Simulation summary

r²SCAN+rVV10 run on 2D heterostructure InSe/BiTeBr finished: binding energy per unit area = 10.3 meV/Å^2, vdW gap width = 3.44 Å, interface dipole = -0.00437 eV
r²SCAN+rVV10 run on ZrS2 on SnSe2 finished: binding energy per unit area = 13.2 meV/Å^2, vdW gap width = 3.40 Å, interface dipole = 0.0807 eV